{"formula": "orthorhombic Ge4SPoTe2", "sg": "Fmm2", "case": "+2.4% biaxial strain in the (001) plane, other dimensions held", "xc": "HSE06 hybrid DFT", "theoretical direct band gap [eV]": 0.671, "total energy per atom referenced to zero strain [meV/atom]": 8.366, "avg. in-plane stress (+ = tension) [GPa]": 1.959}